Computed values

Calculations on MgCuO2 in No. 67 (-1.5% axial strain in the [010] direction) with PBEsol+DMFT yield a maximum dynamically screened moment of a d shell in the paramagnetic state of 0.862 μB and a largest instantaneous d-electron local moment of 0.937 μB.
Calculations on BaCa2LaNi in No. 123 with PBEsol+DMFT yield a maximum dynamically screened moment of a d shell in the paramagnetic state of 0.011 μB, a largest instantaneous d-electron local moment of 0.932 μB and a quasiparticle mass enhancement 1/Z of 1.023.
With PBEsol+DMFT, we obtain for Ni4SeO3 in I-42m a maximum dynamically screened moment of a d shell in the paramagnetic state of 0.723 μB, a largest instantaneous d-electron local moment of 1.345 μB and a quasiparticle mass enhancement 1/Z of 3.244.
With PBEsol+DMFT, we obtain for Ca2Ni2Ga in C2/m a maximum dynamically screened moment of a d shell in the paramagnetic state of 0.044 μB, a largest instantaneous d-electron local moment of 0.922 μB and a quasiparticle mass enhancement 1/Z of 1.159.
Calculations on HfFeNiSi2 in I-4m2 (-2.4% uniaxial strain along [001]) with PBEsol+DMFT yield a maximum dynamically screened moment of a d shell in the paramagnetic state of 0.466 μB, a largest instantaneous d-electron local moment of 1.674 μB and a quasiparticle mass enhancement 1/Z of 1.455.
With PBEsol+DMFT, we obtain for Nb10MnRe in No. 139 a maximum dynamically screened moment of a d shell in the paramagnetic state of 0.402 μB, a largest instantaneous d-electron local moment of 2.081 μB and a quasiparticle mass enhancement 1/Z of 1.147.
With PBEsol+DMFT, we obtain for Mg3TiIr4 in No. 123 a maximum dynamically screened moment of a d shell in the paramagnetic state of 0.069 μB, a largest instantaneous d-electron local moment of 1.538 μB and a quasiparticle mass enhancement 1/Z of 1.016.
With PBEsol+DMFT, we obtain for Zr3VN4 in No. 25 (at the lattice parameters of Zr3TiN4) a maximum dynamically screened moment of a d shell in the paramagnetic state of 0.575 μB, a largest instantaneous d-electron local moment of 1.812 μB and a quasiparticle mass enhancement 1/Z of 1.375.